r²SCAN+rVV10 predicts that Cs2Br3Cl6 (space group C2/c) has an E_f of -0.94 eV per atom. r²SCAN predicts that MnAu14Zn (space group Amm2) has an E_f of -0.06 eV per atom. r²SCAN predicts that Y2MgNi (space group P4/mmm) has an E_f of -0.21 eV per atom. r²SCAN+rVV10 gives KAgHg2Cl6 (space group C2/c) an E_f of -1.10 eV per atom.